{"formula": "La4IrPdTe2", "sg": "P2/m", "case": "neutral C interstitial, 32-atom cell", "xc": "r2SCAN", "largest shift of a host atom [Å]": 1.626}
{"formula": "rhombohedral GeSb2S4", "sg": "R3m", "case": "neutral hydrogen in an interstitial position, 28-atom cell", "xc": "rev-vdW-DF2", "largest shift of a host atom [Å]": 0.304}
{"formula": "monoclinic TiNi3Si4", "sg": "Pm", "case": "neutral titanium interstitial, 32-atom cell", "xc": "r2SCAN", "remark": "doubtful: a label or description may not fit the structure that was computed", "largest shift of a host atom [Å]": 2.326}
{"formula": "tetragonal MgPd5Bi", "sg": "P4/mmm", "case": "neutral magnesium interstitial, 28-atom cell", "xc": "r2SCAN", "largest shift of a host atom [Å]": 0.176}
{"formula": "triclinic RbCdGeAs2", "sg": "P-1", "case": "neutral xenon in an interstitial position, 40-atom cell", "xc": "r2SCAN", "largest shift of a host atom [Å]": 1.152}
{"formula": "orthorhombic Sc3Te4", "sg": "Pbam", "case": "neutral tellurium interstitial, 28-atom cell", "xc": "r2SCAN", "remark": "doubtful: a label or description may not fit the structure that was computed", "largest shift of a host atom [Å]": 0.904}
{"formula": "La3CdAlS7", "sg": "P63", "case": "neutral S interstitial, 24-atom cell", "xc": "HSE06", "largest shift of a host atom [Å]": 0.578}
{"formula": "AgGaTe2", "sg": "P-4m2", "case": "neutral Ga interstitial, 32-atom cell", "xc": "r2SCAN", "largest shift of a host atom [Å]": 0.116}
{"formula": "tetragonal MoMnIr2", "sg": "P4/mmm", "case": "neutral oxygen in an interstitial position, 32-atom cell", "xc": "PBEsol", "largest shift of a host atom [Å]": 0.224}
{"formula": "trigonal SrPbTeO6", "sg": "P312", "case": "neutral tellurium interstitial, 27-atom cell", "xc": "HSE06", "largest shift of a host atom [Å]": 1.750}
{"formula": "CoPd7", "sg": "Fm-3m", "case": "neutral H interstitial, 32-atom cell", "xc": "r2SCAN", "largest shift of a host atom [Å]": 0.053}
{"formula": "trigonal SrPt2O6", "sg": "P-31m", "case": "neutral oxygen monovacancy, 27-atom cell", "xc": "r2SCAN", "largest shift of a host atom [Å]": 0.205}
{"formula": "trigonal Cd2OS", "sg": "P3m1", "case": "neutral cadmium monovacancy (next to 1 O), 36-atom cell", "xc": "r2SCAN", "largest shift of a host atom [Å]": 0.357}
{"formula": "trigonal BaInTeO6", "sg": "P312", "case": "neutral barium interstitial, 27-atom cell", "xc": "PBEsol", "largest shift of a host atom [Å]": 0.398}
{"formula": "tetragonal Pd6AgSb", "sg": "P4/mmm", "case": "neutral oxygen in an interstitial position, 32-atom cell", "xc": "r2SCAN", "largest shift of a host atom [Å]": 0.424}
{"formula": "triclinic In3Ga3P4Sb2", "sg": "P1", "case": "neutral antimony interstitial, 36-atom cell", "xc": "r2SCAN", "largest shift of a host atom [Å]": 1.833}